Calculated properties

Calculations on CB electrons in O3-NaRhO2 (space group R-3m) with r2SCAN + SOC yield a peak τ-scaled power factor σS²/τ at 300 K of 25 ×10¹⁰ W/(m K² s), a peak τ-scaled power factor σS²/τ at 600 K of 63 ×10¹⁰ W/(m K² s) and a peak τ-scaled power factor σS²/τ at 900 K of 88 ×10¹⁰ W/(m K² s).

With HSE06 + SOC, we obtain for electrons in CuRhO2 (space group P63/mmc) a peak τ-scaled power factor σS²/τ at 300 K of 20 ×10¹⁰ W/(m K² s), a peak τ-scaled power factor σS²/τ at 600 K of 59 ×10¹⁰ W/(m K² s) and a peak τ-scaled power factor σS²/τ at 900 K of 99 ×10¹⁰ W/(m K² s).

With r2SCAN + SOC, we obtain for electrons in C2H4N8O2Rb2 (space group P21/c) (remark: The electrons are so heavy that they may hop rather than move in bands, which the calculation assumes) a peak τ-scaled power factor σS²/τ at 300 K of 5.7 ×10¹⁰ W/(m K² s), a peak τ-scaled power factor σS²/τ at 600 K of 6.8 ×10¹⁰ W/(m K² s) and a peak τ-scaled power factor σS²/τ at 900 K of 6.3 ×10¹⁰ W/(m K² s).

With HSE06 + SOC, we obtain for hole transport in orthorhombic Ca5Ga2Sb6 (space group Pbam) a peak τ-scaled power factor σS²/τ at 300 K of 10 ×10¹⁰ W/(m K² s), a peak τ-scaled power factor σS²/τ at 600 K of 20 ×10¹⁰ W/(m K² s) and a peak τ-scaled power factor σS²/τ at 900 K of 23 ×10¹⁰ W/(m K² s).

Calculations on CB electrons in tetragonal Cu2WSe4 (space group P-42m) with HSE06 + SOC yield a peak τ-scaled power factor σS²/τ at 300 K of 8.0 ×10¹⁰ W/(m K² s), a peak τ-scaled power factor σS²/τ at 600 K of 22 ×10¹⁰ W/(m K² s) and a peak τ-scaled power factor σS²/τ at 900 K of 33 ×10¹⁰ W/(m K² s).

With r2SCAN + SOC, we obtain for electrons in Bi2OSe2 (space group Cmc21) (remark: The undoped crystal's own electrons and holes change the coefficient by 10 μV/K or more up to 10¹⁸ per cm³ at 900 K, and the second set's often at heavier doping and lower temperature too. Those values hang on the gap, and on giving electrons and holes the same relaxation time. r2SCAN usually makes a gap too narrow. HSE06 gives these bands a gap of 0.79 eV) a peak τ-scaled power factor σS²/τ at 300 K of 5.0 ×10¹⁰ W/(m K² s), a peak τ-scaled power factor σS²/τ at 600 K of 17 ×10¹⁰ W/(m K² s) and a peak τ-scaled power factor σS²/τ at 900 K of 29 ×10¹⁰ W/(m K² s).

With HSE06 + SOC, we obtain for hole transport in tetragonal Sr3Y2O6 (space group I4/mmm) a peak τ-scaled power factor σS²/τ at 300 K of 5.8 ×10¹⁰ W/(m K² s), a peak τ-scaled power factor σS²/τ at 600 K of 19 ×10¹⁰ W/(m K² s) and a peak τ-scaled power factor σS²/τ at 900 K of 35 ×10¹⁰ W/(m K² s).

Calculations on holes in RbScS2 (space group R-3m) with r2SCAN + SOC yield a peak τ-scaled power factor σS²/τ at 300 K of 11 ×10¹⁰ W/(m K² s), a peak τ-scaled power factor σS²/τ at 600 K of 24 ×10¹⁰ W/(m K² s) and a peak τ-scaled power factor σS²/τ at 900 K of 38 ×10¹⁰ W/(m K² s).

Calculations on CB electrons in orthorhombic BaPtS2 (space group Cmcm) with r2SCAN + SOC (remark: The undoped crystal's own electrons and holes change the coefficient by 10 μV/K or more up to 10¹⁸ per cm³ at 300 K, up to 10²⁰ at 600 K and up to 10²⁰ at 900 K, and the second set's often at heavier doping and lower temperature too. Those values hang on the gap, and on giving electrons and holes the same relaxation time. r2SCAN usually makes a gap too narrow. HSE06 gives these bands a gap of 0.92 eV) yield a peak τ-scaled power factor σS²/τ at 300 K of 24 ×10¹⁰ W/(m K² s), a peak τ-scaled power factor σS²/τ at 600 K of 51 ×10¹⁰ W/(m K² s) and a peak τ-scaled power factor σS²/τ at 900 K of 66 ×10¹⁰ W/(m K² s).

With HSE06 + SOC, we obtain for hole transport in orthorhombic Sn2O(CN2) (space group Pccn) a peak τ-scaled power factor σS²/τ at 300 K of 3.3 ×10¹⁰ W/(m K² s), a peak τ-scaled power factor σS²/τ at 600 K of 9.1 ×10¹⁰ W/(m K² s) and a peak τ-scaled power factor σS²/τ at 900 K of 16 ×10¹⁰ W/(m K² s).

With HSE06 + SOC, we obtain for CB electrons in monoclinic Li2TaO3 (space group C2/m) a peak τ-scaled power factor σS²/τ at 300 K of 12 ×10¹⁰ W/(m K² s), a peak τ-scaled power factor σS²/τ at 600 K of 23 ×10¹⁰ W/(m K² s) and a peak τ-scaled power factor σS²/τ at 900 K of 30 ×10¹⁰ W/(m K² s).

With r2SCAN + SOC, we obtain for hole transport in orthorhombic PtSiSb (space group Pbca) (remark: The undoped crystal's own electrons and holes change the coefficient by 10 μV/K or more up to 10¹⁸ per cm³ at 300 K, up to 10¹⁹ at 600 K and up to 10²⁰ at 900 K, and the second set's often at heavier doping and lower temperature too. Those values hang on the gap, and on giving electrons and holes the same relaxation time. HSE06 gives these bands a gap of 0.40 eV) a peak τ-scaled power factor σS²/τ at 300 K of 22 ×10¹⁰ W/(m K² s), a peak τ-scaled power factor σS²/τ at 600 K of 52 ×10¹⁰ W/(m K² s) and a peak τ-scaled power factor σS²/τ at 900 K of 69 ×10¹⁰ W/(m K² s).

Calculations on hole transport in tetragonal La2Ag2O2SeS (space group P4mm) with r2SCAN + SOC yield a peak τ-scaled power factor σS²/τ at 300 K of 7.1 ×10¹⁰ W/(m K² s), a peak τ-scaled power factor σS²/τ at 600 K of 19 ×10¹⁰ W/(m K² s) and a peak τ-scaled power factor σS²/τ at 900 K of 29 ×10¹⁰ W/(m K² s).

Calculations on holes in Bi3TaO7 (space group P-1) with r2SCAN + SOC yield a peak τ-scaled power factor σS²/τ at 300 K of 13 ×10¹⁰ W/(m K² s), a peak τ-scaled power factor σS²/τ at 600 K of 21 ×10¹⁰ W/(m K² s) and a peak τ-scaled power factor σS²/τ at 900 K of 24 ×10¹⁰ W/(m K² s).

With r2SCAN + SOC, we obtain for hole transport in rock salt BaS a peak τ-scaled power factor σS²/τ at 300 K of 39 ×10¹⁰ W/(m K² s), a peak τ-scaled power factor σS²/τ at 600 K of 98 ×10¹⁰ W/(m K² s) and a peak τ-scaled power factor σS²/τ at 900 K of 140 ×10¹⁰ W/(m K² s).

With HSE06 + SOC, we obtain for CB electrons in orthorhombic BaTeS2 (space group Imm2) a peak τ-scaled power factor σS²/τ at 300 K of 8.6 ×10¹⁰ W/(m K² s), a peak τ-scaled power factor σS²/τ at 600 K of 26 ×10¹⁰ W/(m K² s) and a peak τ-scaled power factor σS²/τ at 900 K of 42 ×10¹⁰ W/(m K² s).

Calculations on CB electrons in monoclinic Rb2Cr2O7 (space group C2/c) with r2SCAN + SOC (remark: The electrons are so heavy that they may hop rather than move in bands, which the calculation assumes) yield a peak τ-scaled power factor σS²/τ at 300 K of 4.8 ×10¹⁰ W/(m K² s), a peak τ-scaled power factor σS²/τ at 600 K of 4.4 ×10¹⁰ W/(m K² s) and a peak τ-scaled power factor σS²/τ at 900 K of 3.6 ×10¹⁰ W/(m K² s).

Calculations on CB electrons in smirnite (Bi2O2(TeO3)) with HSE06 + SOC yield a peak τ-scaled power factor σS²/τ at 300 K of 4.4 ×10¹⁰ W/(m K² s), a peak τ-scaled power factor σS²/τ at 600 K of 9.3 ×10¹⁰ W/(m K² s) and a peak τ-scaled power factor σS²/τ at 900 K of 13 ×10¹⁰ W/(m K² s).

Calculations on CB electrons in monoclinic SiP2O7 with HSE06 + SOC yield a peak τ-scaled power factor σS²/τ at 300 K of 3.0 ×10¹⁰ W/(m K² s), a peak τ-scaled power factor σS²/τ at 600 K of 8.8 ×10¹⁰ W/(m K² s) and a peak τ-scaled power factor σS²/τ at 900 K of 15 ×10¹⁰ W/(m K² s).

With HSE06 + SOC, we obtain for holes in TlPd3O4 (space group Fm-3m) a peak τ-scaled power factor σS²/τ at 300 K of 9.6 ×10¹⁰ W/(m K² s), a peak τ-scaled power factor σS²/τ at 600 K of 21 ×10¹⁰ W/(m K² s) and a peak τ-scaled power factor σS²/τ at 900 K of 27 ×10¹⁰ W/(m K² s).

With HSE06 + SOC, we obtain for CB electrons in orthorhombic Cd3BeO4 (space group Pmn2_1) a peak τ-scaled power factor σS²/τ at 300 K of 2.0 ×10¹⁰ W/(m K² s), a peak τ-scaled power factor σS²/τ at 600 K of 5.6 ×10¹⁰ W/(m K² s) and a peak τ-scaled power factor σS²/τ at 900 K of 10 ×10¹⁰ W/(m K² s).

Calculations on CB electrons in cubic Ga3AlSb4 (space group P-43m) with HSE06 + SOC yield a maximum PF/τ at 300 K with a Seebeck coefficient of at least 100 μV/K in magnitude of 6.7 ×10¹⁰ W/(m K² s), a maximum PF/τ at 600 K with a Seebeck coefficient of at least 100 μV/K in magnitude of 26 ×10¹⁰ W/(m K² s) and a maximum PF/τ at 900 K with a Seebeck coefficient of at least 100 μV/K in magnitude of 84 ×10¹⁰ W/(m K² s).

With r2SCAN + SOC, we obtain for holes in VN (space group I41md) (remark: The undoped crystal's own electrons and holes change the coefficient by 10 μV/K or more up to 10¹⁹ per cm³ at 300 K, up to 10²⁰ at 600 K and up to 10²⁰ at 900 K, and the second set's often at heavier doping and lower temperature too. Those values hang on the gap, and on giving electrons and holes the same relaxation time. r2SCAN usually makes a gap too narrow. HSE06 gives these bands a gap of 0.34 eV) a peak τ-scaled power factor σS²/τ at 300 K of 6.7 ×10¹⁰ W/(m K² s), a peak τ-scaled power factor σS²/τ at 600 K of 23 ×10¹⁰ W/(m K² s) and a peak τ-scaled power factor σS²/τ at 900 K of 49 ×10¹⁰ W/(m K² s).

Calculations on CB electrons in monoclinic KScF4 (space group C2/m) with r2SCAN + SOC yield a peak τ-scaled power factor σS²/τ at 300 K of 6.0 ×10¹⁰ W/(m K² s), a peak τ-scaled power factor σS²/τ at 600 K of 8.4 ×10¹⁰ W/(m K² s) and a peak τ-scaled power factor σS²/τ at 900 K of 12 ×10¹⁰ W/(m K² s).